compound	system	theory	remark	⁷¹Ga quadrupolar coupling constant C_Q [MHz]	electric field gradient asymmetry parameter
low-density amorphous structure of InGaZnO₄ at 5.24 grams per cubic centimetre	Ga atom (bonded to 4 O; 2.25 Å from the defect) at an O vacancy (charge +2; the missing O was bonded to 2 Ga and 1 Zn; nearest metals Ga at 2.2 Å, Zn at 2.3 Å, Ga at 2.6 Å, Zn at 3.0 Å and Ga at 3.3 Å)	r2SCAN meta-GGA	such values missed their lab check; a learned potential made the glass; the structure isn't a minimum in HSE06; includes a lasting rearrangement of the glass	19.2	0.61